Calculated properties

freestanding (101)-oriented HfO2 thin film 8 cation layers thick, cut from the ferroelectric orthorhombic Pca2_1 phase, polarization along c, fluorine substituted for oxygen 2:1 on both surfaces, 2 O replaced per surface per 36 Å² cell / one-shot HSE06 on r²SCAN+rVV10 orbitals and geometries (remark: this method missed its lab check; it may have no barrier to the lower form; only metastable; the k-mesh can miss a band edge) / ionization energy (IE) from the bulk VBM at the face with positive polarization charge: 9.13 eV / IE from the bulk valence band edge (P⁻ face): 10.77 eV
a free-standing (100) film of 6 cation layers cut from monoclinic (P21/c) Hf0.5Zr0.5O2, Hf and Zr in alternate planes, with 1 NH3 taken up on each face per 27 Å² cell / one-shot HSE06 on r²SCAN+rVV10 orbitals and geometries (remark: this method missed its lab check; sensitive to the arrangement of H; the k-mesh can miss a band edge) / ionisation energy I from bulk E_v (mean of top and bottom faces): 6.56 eV
unsupported (111) nanosheet comprising 5 cationic layers of m-ZrO2 (P21/c), NH3 coverage of 1 per 49 Å² on each side / r²SCAN+rVV10 (remark: not checked against measurements; sensitive to the arrangement of H; the k-mesh can miss a band edge) / E_vac − E_VBM averaged over both surfaces: 6.03 eV / electron affinity averaged over both surfaces: 1.75 eV / calculated energy band gap (counting any surface states): 4.29 eV